Crystal, Space group, Theory, Calculated bandgap energy [eV]
Zn23GaCr7TaN32, Cm, HSE, 2.17
Te₂SO₇, No. 31, HSE, 4.95
Be2TeSe, I-42d, HSE, 2.95
Mg3ZnS4, P-43m, DD-r²SCANH with spin-orbit coupling, 5.06